Calculated properties

HSE06+D3(BJ) predicts that Ga<sub>Pd</sub> in PdNb<sub>2</sub>S<sub>4</sub>Se<sub>2</sub> (space group C2/m) (1 in 5) has a substitution energy of 0.60 eV.

HSE06 gives Pd<sub>Ni</sub> in Y<sub>2</sub>NiAl<sub>4</sub>Si<sub>2</sub> (space group C2/m) (1 in 4) a substitution energy of -0.46 eV.

MACE-MPA-0 (machine-learned potential) predicts that Zn<sub>Cu</sub> (next to 3 In and 6 Y) in YCuIn (space group P31m) (1 in 9) has a substitution energy of -0.07 eV.

PET-MAD-S 1.6 (machine-learned potential) gives Se substituting for S (site 3 of 3) in Pt2S3 (space group C2/m) (1 in 18) (remark: doubtful: it includes the strain energy of another functional's geometry) a substitution energy of 0.00 eV.

r2SCAN+SOC gives Pb<sub>Sb</sub> in ZrSbSe (space group C2/m) (1 in 10) (remark: doubtful: it includes the strain energy of another functional's geometry) a substitution energy of 0.87 eV.

SCAN+rVV10 predicts that Mo<sub>Pt</sub> in Cu3Au-type PtCu<sub>3</sub> (1 in 8) (remark: doubtful: it includes the strain energy of another functional's geometry) has a substitution energy of 2.60 eV.

HSE06 gives Sb substituting for Si (site 5 of 5) in GeSi11 (space group P31m) (1 in 66) a substitution energy of 1.16 eV.

PBEsol gives Cl<sub>O</sub> (site 2 of 6) in SrLa<sub>3</sub>Ti<sub>4</sub>O<sub>12</sub> (space group Pmm2) (1 in 24) a substitution energy of 4.92 eV.

MACE-MPA-0 (machine-learned potential) gives P substituting for Te (site 3 of 4) in CdHg5S2Te4 (space group P3m1) (1 in 12) a substitution energy of 0.83 eV.

r2SCAN predicts that Ga<sub>Al</sub> in TaAl (space group I4<sub>1</sub>/amd) (1 in 18) has a substitution energy of 0.14 eV.

PBEsol predicts that C substituting for N (next to 2 Ru) in La2RuN3 (space group Immm) (1 in 15) has a substitution energy of 1.99 eV.

r2SCAN predicts that Ga substituting for B (site 3 of 3) in GdB4 (space group P4/mbm) (1 in 32) has a substitution energy of 3.00 eV.

LDA predicts that Cl<sub>Te</sub> (site 4 of 4) in Pb<sub>7</sub>SSe<sub>2</sub>Te<sub>4</sub> (space group P1) (1 in 8) has a substitution energy of -0.77 eV.

PBEsol predicts that Nb substituting for Ta (11-fold site) in Ta5Cu4Ge4 (space group P-1) (1 in 10) has a substitution energy of -0.30 eV.

PET-OMat-S (machine-learned potential) gives Co<sub>Pt</sub> (site 1 of 3) in Sr<sub>2</sub>Pt<sub>4</sub>Ga<sub>3</sub>As (space group C222) (1 in 12) (remark: doubtful) a substitution energy of 1.57 eV.

PBEsol predicts that Co<sub>Al</sub> in RuAl<sub>2</sub> (space group I4/mmm) (1 in 32) has a substitution energy of 1.69 eV.

PBEsol predicts that In<sub>Ge</sub> in Ag<sub>2</sub>GeSSe<sub>2</sub> (space group Cmc2<sub>1</sub>) (1 in 6) has a substitution energy of -0.27 eV.

PBEsol predicts that Ge<sub>O</sub> (2-fold site) in palmierite-type Ba<sub>3</sub>Nb<sub>2</sub>O<sub>8</sub> (1 in 32) has a substitution energy of 7.51 eV.

r2SCAN gives As<sub>P</sub> in CaIrNiP<sub>2</sub> (space group I-4m2) (1 in 10) a substitution energy of 0.52 eV.

PET-OMat-S (machine-learned potential) predicts that Al<sub>B</sub> (9-fold site) in Ba<sub>2</sub>Pd<sub>5</sub>B<sub>4</sub> (space group C2/m) (1 in 12) has a substitution energy of 0.38 eV.

r2SCAN predicts that Al substituting for Zn (next to 4 Au and 4 Rh) in Rh3AuZn4 (space group Pmmm) (1 in 16) has a substitution energy of -1.09 eV.

PBEsol gives Nb<sub>Te</sub> (site 2 of 2) in weberite-type Ag<sub>2</sub>Te<sub>2</sub>O<sub>7</sub> (1 in 8) a substitution energy of -6.25 eV.

MS0 gives Ra<sub>Rb</sub> (8-fold site) in Rb<sub>2</sub>HgGeSe<sub>4</sub> (space group I-4) (1 in 8) a substitution energy of -0.81 eV.

r2SCAN gives Mg substituting for Sc in ScPtGa (space group P-6m2) (1 in 12) (remark: doubtful) a substitution energy of 1.29 eV.

r2SCAN+D3(BJ)-ATM predicts that Sb substituting for Se (site 1 of 3) in La3AgSiSe7 (space group P63) (1 in 28) (remark: doubtful: it includes the strain energy of another functional's geometry) has a substitution energy of 2.99 eV.

PBEsol gives Ga substituting for Cd (site 1 of 2) in Mg2CdZnO4 (space group Pm) (1 in 4) a substitution energy of -1.50 eV.

r2SCAN gives C<sub>B</sub> (site 2 of 6) in Na<sub>3</sub>B<sub>20</sub> (space group P2/m) (1 in 40) a substitution energy of -0.73 eV.

SOGGA11 predicts that Cl substituting for S in Zr2PS2 (space group R-3m) (1 in 14) (remark: doubtful: it includes the strain energy of another functional's geometry) has a substitution energy of -0.07 eV.

r2SCAN gives Se<sub>S</sub> in Sc<sub>2</sub>BiS (space group R-3m) (1 in 7) a substitution energy of 0.46 eV.

r2SCAN predicts that Ge<sub>B</sub> in SrB<sub>2</sub>PtO<sub>6</sub> (space group R-3) (1 in 8) has a substitution energy of 4.05 eV.

PBEsol predicts that S<sub>Se</sub> in Zr<sub>3</sub>Zn<sub>4</sub>Se (space group I4/mcm) (1 in 4) has a substitution energy of -0.79 eV.

PBEsol predicts that Li<sub>Ti</sub> (site 2 of 2) in gamma-Ti<sub>3</sub>O<sub>5</sub> (1 in 12) has a substitution energy of 0.20 eV.